Q: What does r²SCAN give for TiAl2Ge (Cmcm)?
A: The cell volume per atom is 16.0 Å3/atom.

Task: estimate the r2SCAN+rVV10 result for NaHf₈Cu₄Si₈As₄Te₂Se₂Cl (P4/nmm, tetragonal).
Answer: cell volume per atom 17.8 Å3/atom

Q: What does r²SCAN give for Ca6MgCu22 (I4mm)?
A: The magnetic moment per atom is 0.00 μB per atom.

Task: estimate the r2SCAN+rVV10 result for Hf2TlN (P63/mmc).
Answer: density 14.24 g/cm3, crystal binding energy relative to isolated atoms 6.20 eV per atom and DOS(EF) 0.363 per eV per atom

Task: estimate the r²SCAN result for SrSi8As3 (C2/m).
Answer: calculated energy gap 0.00 eV

Q: What does r2SCAN+rVV10 give for Ge₁₅P₈Te₃Se (Pm3̄n, cubic)?
A: The E_compound − E_competing phases is 29 meV per atom.

Q: What does HSE06 give for PrBr₂Cl (P2₁/m, monoclinic) (remark: 4f levels left out)?
A: The calculated direct band gap is 4.67 eV and the calculated SOC-corrected band gap is 4.54 eV.

Task: estimate the a learned potential (on structures that it relaxed and DFT didn't) result for Mg2FeO3 (P-3m1) (ion: H, by: interstitial, directions: 1).
Answer: MLFF-predicted migration energy Em of H_i along the easiest route 0.59 eV

Q: What does the study of doping limits (r2SCAN, against HSE06's band edges) give for chalcopyrite zinc silicon arsenide?
A: The E_pin(p-type) − E_VBM is -0.37 eV and the EC − EF at the n-type doping limit is 0.44 eV.

Task: estimate the HSE06 result for Cu₂ScGaO₄ (P2/m, monoclinic).
Answer: calculated direct band gap 3.06 eV, density 5.33 g/cm3 and E_compound − E_competing phases 36 meV per atom

Task: estimate the r²SCAN result for the (111) surface of NiSi2 (Fm-3m) (remark: on (111), next to Si).
Answer: final-state energy for H₂S dissociation onto adjacent sites (r2SCAN) -1.13 eV

Q: What does the study of adsorption in BEEF-vdW (on RPBE's structures) give for Pd₃Au₃Zn₂Al₄(010) (Immm, orthorhombic) (slab: large)?
A: The σ_BEEF-vdW(ΔE_ads(H)) is 0.12 eV, the BEEF-vdW ensemble standard deviation of the CO adsorption energy is 0.12 eV and the BEEF-vdW ensemble spread of the difference between the H* and CO* binding energies is 0.07 eV.

Task: estimate the r²SCAN result for InGaAl₂O₆ (C2/c, monoclinic).
Answer: self-trapped hole level depth 2.23 eV, EST(h⁺) 0.97 eV and depth of the small hole polaron state localised on oxygen 2.23 eV

Task: estimate the HSE06 result for Sc2TiO5 (Cmcm).
Answer: ε(0) 20.4

Task: estimate the r²SCAN result for Sr₂CoTaO₆(010) (Cm, monoclinic).
Answer: surface energy γ 1.15 J/m^2

Task: estimate the the study of doping limits (r2SCAN+rVV10, against HSE06's band edges) result for InAl₂SbAs₂ (Cmc2₁, orthorhombic).
Answer: E_pin(p-type) − E_VBM -0.66 eV and EC − EF at the n-type doping limit -0.19 eV